Computed values

## MoO$_{6}$Zn$_{3}$ (R3, #146), +2% biaxial strain in the (0001) plane, other dimensions held
PBEsol results
remark: without LO-TO splitting
highest-frequency Γ mode without LO–TO splitting: 808 cm-1

## IrMo$_{2}$Rh (P4/mmm, #123)
r²SCAN results
lowest zone-centre optic mode frequency (negative when imaginary): 115.9 cm-1